First-principles data

[PBEsol] CoSi2 in Fm-3m, randomly placed interstitial C atoms, 5.8 per 100 lattice sites, begun on the site that a learned potential chose (remark: the interstitials may not be on their most stable site; many defects may have changed form on relaxing; not fully relaxed): shortest distance from Co to the nearest Co = 2.54 Å, shortest distance from Co to the nearest Si = 2.08 Å, shortest distance from Si to the nearest Si = 2.33 Å